DFT results

With r²SCAN, we obtain for a neutral vacant vanadium site (Va_V) in V3CoGaSe8 in R3m (26 atoms per supercell) a N(E) within ~0.4 eV of EF of 0.347 states/eV per atom, a spin polarisation near the Fermi level of 39.06 %, a total magnetization of the cell of 5.139 Bohr magnetons and a largest local magnetic moment (spin contribution) of 1.750 Bohr magnetons.
Calculations on Sc at the Ni position (Sc_Ni) in NiO in R-3m (substituted fraction x = 1/14) with PBEsol+DMFT yield a maximum PM-phase persistent d-shell moment of 1.884 Bohr magnetons and a largest instantaneous d-shell magnetic moment of 1.914 Bohr magnetons.
With MS0, we obtain for Cr2Rh in Fd-3m a N(E) within ~0.4 eV of EF of 0.743 states/eV per atom.
With r²SCAN, we obtain for the (110) surface of Y8IrZn2 in C2/m (9.6 Å film) an average nearest-neighbor distance ⟨dNN⟩ of 2.836 Å, a z_max − z_min of the slab's atomic positions of 9.184 Å and a minimum interatomic distance of 2.703 Å.
With HSE06, we obtain for Sb at the Ti position (Sb_Ti) in ZrTi2N4 in Cmcm (25% Sb doping) a N(E) within ~0.4 eV of EF of 0.083 states/eV per atom.
With evGW0@PBEsol, we obtain for CdInGaGeN4 in I-4 a calculated E_gap of 1.43 eV.
With r²SCAN+rVV10, we obtain for the (100) surface of Yb3Co in Pnma (3.6 Å film) a workfunction of 2.65 eV.
Calculations on a neutral vacant Au site (Va_Au) in Pd7Au2 in P-31m (27 atoms per supercell) with PBEsol yield a N(E) within ~0.4 eV of EF of 1.485 states/eV per atom.
With r²SCAN+SOC, we obtain for a sheet of Zr3S2Se3Te a VBM depth below vacuum of 5.39 eV.
With r²SCAN, we obtain for AgGaSe2O8 in C2/m a lattice parameter a of 8.145 Å, a unit-cell edge length b of 5.418 Å, a length of lattice vector c of 7.252 Å, a density ρ of 4.815 g/cm³, an average nearest-neighbor distance ⟨dNN⟩ of 1.739 Å and a cell angle beta (conventional cell) of 92.48 degrees.
With r²SCAN, we obtain for La4Ag3Cu in P4/mmm a N(E) within ~0.4 eV of EF of 0.969 states/eV per atom.
Calculations on the neutral Pd self-interstitial (Pd_i) in Pd2Te3 in R-3m (supercell of 35 atoms, under palladium-rich conditions) with PBEsol yield a formation enthalpy of -0.16 eV.
Calculations on Al3PAsSb in C222 with HSE06 yield a calculated widest band gap in the vicinity of the Fermi level of 1.586 eV and a calculated occupied-unoccupied gap of 1.586 eV.
Calculations on the (11-20) face of CuInO3 in R3m (film thickness 10.2 Å) with HSE06 (remark: doubtful: the cells may differ in a second way, such as a distortion that only some of them made, so their differences needn't come from the stated change) yield a VBM depth below vacuum of 6.96 eV.
Calculations on Cr2InCl6 in P-31m with r²SCAN yield a cell volume per atom of 26.7 Å³ per atom.
Calculations on P at the O position (P_O) (site 6 of 7) in PbZr3O7 in P2_1/m (substituted fraction x = 1/28) with HSE06 yield a calculated widest band gap in the vicinity of the Fermi level of 1.875 eV, a calculated occupied-unoccupied gap of 1.763 eV, a total magnetization of the cell of 1 Bohr magnetons and a largest local magnetic moment (spin contribution) of 0.430 Bohr magnetons.